{"formula": "Hf5Si3", "sg": "P63/mcm", "case": "(0001) surface, ending in half a plane of Hf over Hf3Si3", "xc": "r²SCAN", "outward displacement of the outermost Hf atoms relative to the slab centre [angstrom]": -0.03}
{"formula": "O6 Pt1 Sr4 (11-20)", "sg": "R-3c", "case": "terminated by 2 Sr over 2 O", "xc": "r²SCAN", "outward displacement of the outermost Sr atoms relative to the slab centre [angstrom]": -0.22}
{"formula": "C14 TiZn2 (10-11)", "sg": "P6_3/mmc", "case": "terminated by a half-occupied layer of Zn over 2 Zn", "xc": "r²SCAN", "outward displacement of the outermost Zn atoms relative to the slab centre [angstrom]": -0.20}
{"formula": "Ruddlesden-Popper Ca2MnO4 (110)", "sg": "I4_1/acd", "case": "terminated by O over Ca4Mn2O6", "xc": "r2SCAN+U", "outward displacement of the outermost O atoms relative to the slab centre [angstrom]": 0.03}
{"formula": "Ba2 N2 Zn1 (110)", "sg": "I4/mmm", "case": "terminated by Ba2 N2 Zn1 over Ba2 N2 Zn1", "xc": "r²SCAN", "outward displacement of the outermost Zn atoms relative to the slab centre [angstrom]": -0.06, "outward displacement of the outermost N atoms relative to the slab centre [angstrom]": -0.17, "outward displacement of the outermost Ba atoms relative to the slab centre [angstrom]": -0.03}
{"formula": "Nb1 Pt4 Rh1 (010)", "sg": "Cmmm", "case": "terminated by 2 Pt over NbRh", "xc": "r²SCAN", "outward displacement of the outermost Pt atoms relative to the slab centre [angstrom]": -0.06}
{"formula": "Ca1 La1 N2 Rh2 (100)", "sg": "P-4m2", "case": "terminated by a half-occupied layer of CaLaN over Rh2N", "xc": "r²SCAN", "outward displacement of the outermost Ca atoms relative to the slab centre [angstrom]": -0.31, "outward displacement of the outermost La atoms relative to the slab centre [angstrom]": -0.14, "outward displacement of the outermost N atoms relative to the slab centre [angstrom]": 0.06}
{"formula": "C2H12N6O6S2Zn (100)", "sg": "Fdd2", "case": "terminated by H over N (out of NO), 2 H (out of H3N), CNS (out of CNSO), O (out of CNSO), O, H, HN (out of H3N), O (out of NO), H, ZnH2 and NO", "xc": "r2SCAN+rVV10", "outward displacement of the outermost H atoms relative to the slab centre [angstrom]": -1.42}
{"formula": "Ba2As", "sg": "I4/mmm", "case": "(001) surface, ending in Ba over As", "xc": "r2SCAN+rVV10", "outward displacement of the outermost Ba atoms relative to the slab centre [angstrom]": 0.00}
{"formula": "Er1 Si2 (10-11)", "sg": "P6/mmm", "case": "terminated by Si over Er", "xc": "r²SCAN", "outward displacement of the outermost Si atoms relative to the slab centre [angstrom]": 0.08}
{"formula": "Ag3 O4 Sb1 (110)", "sg": "P4_122", "case": "terminated by AgO over SbO2", "xc": "r²SCAN", "outward displacement of the outermost O atoms relative to the slab centre [angstrom]": 1.05, "outward displacement of the outermost Ag atoms relative to the slab centre [angstrom]": -0.50}
{"formula": "Ca4 Nb2 O9 (10-3)", "sg": "P2_1/c", "case": "terminated by O over CaNb2O4", "xc": "r²SCAN", "outward displacement of the outermost O atoms relative to the slab centre [angstrom]": 0.18}